Computed values

DD-PBE0 on HSE06 geometries gives the point defect Pt_Si in β-Si₃N₄ (charge -1, spin 1/2, about C1 symmetry, nucleus: Pt with 4 N at 1.97 to 2.12 Å, part of the defect and with the most spin) (remark: transition-metal guests' couplings missed their lab check; much of the isotropic part may be the PAW potential's error; the orbital term is left out, and may be large) an isotropic ¹⁹⁵Pt hyperfine coupling constant A_iso of -514 MHz.
DFT-HSE06 gives the N_Si-Pt_Si complex in diamond cubic Si (charge 0, spin 1/2, about C1 symmetry, nucleus: Pt with 3 Si at 2.33 to 2.37 Å and 1 N at 2.48 Å, part of the defect and with the most spin) (remark: transition-metal guests' couplings missed their lab check; this charge is never the stable one; much of the isotropic part may be the PAW potential's error; the orbital term is left out, and may be large) an isotropic ¹⁹⁵Pt hyperfine coupling constant A_iso of -300 MHz.
PBEsol on HSE06 geometries gives the point defect Pt_Ga in wurtzite GaN (space group P6₃mc, No. 186) (charge 0, spin 3/2, about C3v symmetry, nucleus: Pt with 4 N at 2.09 to 2.10 Å, part of the defect and with the most spin) (remark: transition-metal guests' couplings missed their lab check; much of the isotropic part may be the PAW potential's error; the orbital term is left out, and may be large) an isotropic ¹⁹⁵Pt hyperfine coupling constant A_iso of -597 MHz.
DFT-HSE06 gives the point defect Pt_Zn in wurtzite ZnO (charge +1, spin 1/2, about Cs symmetry, nucleus: Pt with 5 O at 2.03 to 2.21 Å, part of the defect and with the most spin) (remark: transition-metal guests' couplings missed their lab check; much of the isotropic part may be the PAW potential's error; the orbital term is left out, and may be large) an isotropic ¹⁹⁵Pt hyperfine coupling constant A_iso of 1140 MHz.
r2SCAN on HSE06 geometries predicts that the point defect Pt_Ga in InGaZnO₄ (space group P2/m, No. 10) (Ga and Zn ordered in rows, charge 0, spin 1/2, about Cs symmetry, nucleus: Pt with 5 O at 2.02 to 2.18 Å, part of the defect and with the most spin) (remark: transition-metal guests' couplings missed their lab check; much of the isotropic part may be the PAW potential's error; the orbital term is left out, and may be large; in a test radical the isotropic part was over 25% off the all-electron value) has an isotropic ¹⁹⁵Pt hyperfine coupling constant A_iso of 1514 MHz.
PBEsol on HSE06 geometries predicts that the point defect Ptᵢ in alpha-quartz SiO₂ (space group P3₂21, No. 154) (charge -1, spin 1/2, about C1 symmetry, nucleus: Pt with 1 Si at 2.20 Å and 2 O at 2.34 to 2.35 Å, part of the defect and with the most spin) (remark: transition-metal guests' couplings missed their lab check; this charge is never the stable one; much of the isotropic part may be the PAW potential's error; the orbital term is left out, and may be large) has an isotropic ¹⁹⁵Pt hyperfine coupling constant A_iso of 14611 MHz.